SiCHCH₂* → CH₂CH* + Si* step on a θ-CuAl₂(101) slab with mixed Al/Cu termination by optB88-vdW//rev-vdW-DF2 (remark: the same calculation in rev-vdW-DF2 missed its lab check) → activation energy from the adsorbed reactant 0.81 eV
elementary step Al(CH₃CH(CH₂)CH₃)F* → Al(CH₃CH(CH₂)CH₃)* + F* on Al-terminated D0_23 ZrAl₃(110) by RPBE//rev-vdW-DF2 → activation energy from the adsorbed reactant 0.33 eV
the reaction HI* → H* + I* on Rh(111) precovered with 9.9 CO per nm², 1.01 nm² cell by RPBE//rev-vdW-DF2 (remark: the layer rearranges into a higher form than its reference, and a lower one may exist; the reactant is unbound in this method, so this means little) → activation energy from the adsorbed reactant 0.44 eV
*CH₂CCH → *CH₂C + *CH on the Al-terminated (10-11) facet of Ni₂Al₃ by r2SCAN+rVV10//rev-vdW-DF2 (remark: the same calculation in rev-vdW-DF2 missed its lab check; a much lower path may exist) → activation energy from the adsorbed reactant 2.04 eV
the reaction Hf(NH2)(HI)I3* → Hf(NH2)I3* + HI* on Hf/N-terminated HfN(100) by r2SCAN+rVV10//rev-vdW-DF2 (remark: the same calculation in rev-vdW-DF2 missed its lab check; freeing the products takes more than this barrier; only an estimate, as no saddle converged; a reactant or product has no intact minimum) → activation energy from the adsorbed reactant 0.19 eV
reaction Ru(chd)(CO)3* → Ru(chd)(CO)2* + CO* on Al-terminated RuAl(100) precovered with 1.9 CH3CH(CH2)CH3 per nm², 1.61 nm² cell, chd: 1,3-cyclohexadiene by optB88-vdW//rev-vdW-DF2 (remark: the same calculation in rev-vdW-DF2 missed its lab check on clean surfaces' barriers; DFT didn't follow the whole path) → activation energy from the adsorbed reactant 0.41 eV, change in transition-state energy from the clean surface, with both energies relative to the gas -0.28 eV
elementary step AlH(hfac)* → hfac* + AlH* over Cu(111), hfac: hexafluoroacetylacetonate by r2SCAN+rVV10//rev-vdW-DF2 (remark: the same calculation in rev-vdW-DF2 missed its lab check; a much lower path may exist) → activation energy from the adsorbed reactant 2.28 eV
scission of surface-bound CCO into surface-bound CO and a carbon adatom on Ir(100) by rev-vdW-DF2 (remark: this method missed its lab check) → activation energy from the adsorbed reactant 0.61 eV
reaction Al(CH3)3* → Al(CH3)2* + CH3* on Ru(10-15) precovered with 2.4 Me-amd per nm², 1.69 nm² cell, Me-amd: N,N'-dimethylacetamidinate by optB88-vdW//rev-vdW-DF2 (remark: the same calculation in rev-vdW-DF2 missed its lab check on clean surfaces' barriers; an adsorbed state may be short-lived; it may split as it lands; the barrier may be far too high, as the path may not begin at the reactant's lowest pose) → activation energy from the adsorbed reactant 0.67 eV
the reaction WOF* → WF* + O* on Si-terminated tetragonal WSi2(112) precovered with 9.6 F per nm², 1.24 nm² cell by rev-vdW-DF2 (remark: this method missed its lab check on clean surfaces' barriers; the surface itself rearranges; the layer rearranges into a higher form than its reference, and a lower one may exist; the barrier may be too high, as the path starts above the reactants' lowest state; may include a further rebuilding of the surface) → activation energy from the adsorbed reactant 1.69 eV
reaction Co(acac)2* → Co(CH3C(O)CHC(CH2)O)(acac)* + H* on Si-terminated CoSi2(111) precovered with 4.7 I per nm², 1.49 nm² cell, acac: acetylacetonate by RPBE//rev-vdW-DF2 (remark: the layer rearranges into a higher form than its reference, and a lower one may exist; the reactant is unbound in this method, so this means little) → activation energy from the adsorbed reactant 2.46 eV
the reaction C2H4* → 2 CH2* on Al/Cu-terminated η2-CuAl(001) (axes b < c < a) by RPBE//rev-vdW-DF2 (remark: a much lower path may exist) → activation energy from the adsorbed reactant 2.37 eV, transition-state energy relative to the gas-phase reactant 1.56 eV
Al(iPr-amd)(CH₃)₂* → Al(CH₃)₂* + iPr-amd* on the Al-terminated NiAl(100) surface, iPr-amd: N,N'-diisopropylacetamidinate by optB88-vdW//rev-vdW-DF2 (remark: the same calculation in rev-vdW-DF2 missed its lab check) → activation energy from the adsorbed reactant 0.59 eV, transition-state energy relative to the gas-phase reactant -1.75 eV
reaction Ta((CH3)3CN)(HN(CH3)2)(N(CH3)2)2(NH2)* → Ta((CH3)3CN)(N(CH3)2)2(NH2)* + HN(CH3)2* on N-terminated ε-TaN(10-11) by optB88-vdW//rev-vdW-DF2 (remark: the same calculation in rev-vdW-DF2 missed its lab check; the barrier may be too low, as DFT didn't follow the whole path) → activation energy from the adsorbed reactant 0.01 eV
the reaction Mo(cyclo[C(CH2)CHCHCHCHCH])(PhMe)* → Mo(PhMe)* + cyclo[C(CH2)CHCHCHCHCH]* on Mo(110) precovered with 9.1 O per nm², 1.75 nm² cell by r2SCAN+rVV10//rev-vdW-DF2 (remark: the same calculation in rev-vdW-DF2 missed its lab check on clean surfaces' barriers; the saddle has no imaginary mode on a rigid slab; the saddle is mainly another motion than the bond's breaking) → activation energy from the adsorbed reactant 0.46 eV, reverse activation barrier from the separately adsorbed products 1.27 eV
the reaction Co(iPr-dad)2* → Co(iPr-dad)* + iPr-dad* on Co/Si-terminated CoSi(100) precovered with 3.8 I per nm², 1.56 nm² cell, iPr-dad: 1,4-diisopropyl-1,4-diazabutadiene by RPBE//rev-vdW-DF2 (remark: the barrier may be too high, as the path starts above the reactants' lowest state; the search may have missed a lower arrangement of the layer; a lower path may have been missed; DFT didn't follow the whole path; the reactant is unbound in this method, so this means little) → activation energy from the adsorbed reactant 2.21 eV
cleavage of MoI₄* into MoI₃* + I* on a tetragonal MoSi₂(112) slab terminated by Si and pre-covered by 6.5 CH₃ per nm², slab area 1.24 × 10⁻¹⁴ cm² per cell by rev-vdW-DF2 (remark: this method missed its lab check on clean surfaces' barriers; the surface itself rearranges; the layer has a lower arrangement that the search missed; the barrier may be far too high, as the path may not begin at the reactant's lowest pose; the layer rearranges into a higher form than its reference, and a lower one may exist; close to its periodic image, so may depend on the cell's size; may include a further rebuilding of the surface; getting through the layer probably has a higher barrier) → activation energy from the adsorbed reactant 0.84 eV
reaction Ti(CH3)2(Cp)* → Ti(CH3)2* + (Cp)* on Si/Ti-terminated Ti5Si3(0001) by r2SCAN+rVV10//rev-vdW-DF2 (remark: the same calculation in rev-vdW-DF2 missed its lab check; run without spin, with rev-vdW-DF2's change with spin added; the program warned about an electronic state; the saddle has no imaginary mode on a rigid slab; the barrier may be far too high, as the path may not begin at the reactant's lowest pose; an earlier saddle may be higher) → activation energy from the adsorbed reactant 0.65 eV
the reaction CCHCHCHCCHCHC* → CHCHCCHCHCHC* + C* on Pt(111) by rev-vdW-DF2 (remark: this method missed its lab check) → activation energy from the adsorbed reactant 1.38 eV
SiH₃–Cl bond-breaking step SiH₃Cl* → SiH₃* + Cl* on Si-terminated TaSi₂(10-12) with 7.9 CH₃ nm⁻² preadsorbed, slab area 1.53 × 10⁻¹⁴ cm² per cell by r2SCAN+rVV10//rev-vdW-DF2 (remark: the same calculation in rev-vdW-DF2 missed its lab check on clean surfaces' barriers; the surface itself rearranges; an adsorbed state may be short-lived; it may split as it lands; the layer has a lower arrangement that the search missed; the barrier may be far too high, as the path may not begin at the reactant's lowest pose; the saddle has no imaginary mode on a rigid slab; further bonds break past the saddle) → activation energy from the adsorbed reactant 1.15 eV
the reaction Si2H6* → SiH3SiH2* + H* on Si-terminated Mo3Si(110) precovered with 5.9 I per nm², 1.35 nm² cell by rev-vdW-DF2 (remark: this method missed its lab check on clean surfaces' barriers; it may split as it lands; getting through the layer probably has a higher barrier) → activation energy from the adsorbed reactant 0.43 eV